Q: What does r2SCAN give for a (100) slab of NiFeSi2 (P21, No. 4) (no spin)?
A: The work function is 4.62 eV.

Q: What does r2SCAN+rVV10 give for a (311) slab of HgPo (Fm-3m, No. 225)?
A: The work function is 4.70 eV.

Q: What does r2SCAN give for the (103) surface of PrPd2Si2 (I4/mmm)?
A: The work function is 3.88 eV.

Task: estimate the r2SCAN result for a (210) slab of NiWB2 (Pnma, No. 62) (no spin).
Answer: work function 4.85 eV

Task: estimate the r2SCAN result for a (112) slab of CdHg2 (I4/mmm, No. 139).
Answer: work function 4.13 eV

Task: estimate the r2SCAN result for the (11-22) surface of PrPd6Si4 (P-6m2).
Answer: work function 3.90 eV

Q: What does r2SCAN give for a (10-17) slab of SnYP2 (R-3m, No. 166)?
A: The work function is 4.42 eV.

Q: What does r2SCAN give for a (013) slab of CuZrGe (Pnma, No. 62)?
A: The work function is 4.10 eV.

Q: What does r2SCAN give for a (110) slab of Sn6As2P3S (Cmmm, No. 65)?
A: The work function is 4.53 eV.

Q: What does r2SCAN give for a (221) slab of Ru3ThC (Pm-3m, No. 221)?
A: The work function is 3.87 eV.

Task: estimate the PBEsol result for a (112) slab of Pd2ThSi2 (I4/mmm, No. 139).
Answer: work function 4.14 eV

Q: What does r2SCAN give for a (221) slab of Rh3YC (Pm-3m, No. 221)?
A: The work function is 3.99 eV.

Task: estimate the r2SCAN result for a (111) slab of SnNb6Sb (Pm-3, No. 200).
Answer: work function 3.86 eV